First-principles data

formula & case & method & remark & smallest bond length d(S–C) [angstrom] & max. S-C bond distance [angstrom] & S–Ru bond length to the surface [angstrom] & z − z(top heavy atom of the adsorbate-free surface) [angstrom] \\
\hline
Ru(0001)-(2×2) with 0.25 ML of O in hcp sites & S atom (bonded to 2 C, and to Ru of the surface) of intact adsorbed thiophene, coverage 0.99 per nm² & r2SCAN+rVV10 & partly dissociated, with a bond stretched by over 18%; a bond of the surface opens & 1.80 & 2.04 & 2.34 & 1.1 \\